Computed values

Crystal; System; Functional; Remark; Result
low-density amorphous structure of InGaZnO4 at 4.75 grams per cubic centimetre; "O atom (bonded to 1 In, 1 Ga and 1 Zn; 2.90 Å from the defect) at an O vacancy holding one H (charge +1; as H on metal; the missing O was bonded to 2 In, 1 Ga and 1 Zn; nearest metals Ga at 2.0 Å, In at 2.0 Å, In at 2.5 Å, Zn at 2.8 Å and Zn at 3.5 Å)"; LAK on r²SCAN geometries; "such values missed their lab check; a learned potential made the glass"; electric quadrupole coupling constant C_Q of the O-17 nucleus 6.05 MHz
a-In-Zn-O (cation ratio In:Zn = 1:3); "O atom (bonded to 2 In and 2 Zn; 2.59 Å from the defect) at interstitial H (charge -1; as H on metal; nearest metals Zn at 1.7 Å, Zn at 1.7 Å, Zn at 2.5 Å, Zn at 2.7 Å and Zn at 2.8 Å)"; DFT (r2SCAN); "such values missed their lab check; a learned potential made the glass; usually not the lowest form at this charge"; "electric quadrupole coupling constant C_Q of the O-17 nucleus -2.86 MHz; EFG asymmetry parameter η 0.15"